DD-RSH-CAM run on Ho3S6Tb (space group P2_1/m), H(i) defect (remark: 4f levels left out) finished: (-/+) thermodynamic transition level above the valence band edge = 1.76 eV, (-/+) thermodynamic transition level below the conduction band edge = 0.43 eV
DD-RSH-CAM run on GaPSeS3 (space group P1), Se on Ga's site finished: acceptor ionization energy (-/0) = 1.63 eV, (-/0) thermodynamic transition level below the conduction band edge = 2.04 eV
hybrid DFT (HSE06) run on P2SbSe6Tl (space group P2_1), F(Se) defect, 2a position with (x, y, z) = (0.09, 0.7, 0.23) finished: (-/+) thermodynamic transition level above the valence band edge = 1.26 eV, (-/+) thermodynamic transition level below the conduction band edge = 0.82 eV
hybrid DFT (HSE06) run on AlAsO4 (space group P3121), O vacancy, site 6c at 0.11 0.7 0.28 (remark: further charges may be stable) finished: (0/2+) thermodynamic transition level above the valence band edge = 2.27 eV, (0/2+) thermodynamic transition level below the conduction band edge = 4.01 eV
hybrid DFT (HSE06) run on ordered Hf0.5Zr0.5O2 (space group Pc), (Sc(Hf) + La(Hf)) complex, modeled as an ordered alloy (remark: the host may rearrange around La_Hf–Sc_Hf(+2); the host may rearrange around La_Hf–Sc_Hf(+1)) finished: (+/2+) thermodynamic transition level above the valence band edge = 0.46 eV, (+/2+) thermodynamic transition level below the conduction band edge = 5.12 eV
hybrid DFT (HSE06) run on GaAlSb2 (space group P-4m2), interstitial Sb finished: (0/+) thermodynamic transition level above the valence band edge = 0.21 eV, donor ionization energy (0/+) = 0.89 eV, acceptor ionization energy (-/0) = 0.66 eV, (-/0) thermodynamic transition level below the conduction band edge = 0.44 eV
r2SCAN with HSE06 band edges run on BaH2O10V2Zn3 (space group R-3m), Vac(H) defect (remark: further charges may be stable; By its imaginary polar vibration the perfect crystal would distort at 0 K, and these numbers are for the undistorted form) finished: acceptor ionization energy (-/0) = 1.18 eV, (-/0) thermodynamic transition level below the conduction band edge = 3.47 eV
hybrid DFT (HSE06) run on alpha-quartz silicon(IV) oxide, (Li(i) + Al(Si)) complex (remark: some electrons of Al_Si–Li_i(-2) may be the host's own) finished: (2-/0) thermodynamic transition level above the valence band edge = 7.68 eV, (2-/0) thermodynamic transition level below the conduction band edge = 0.10 eV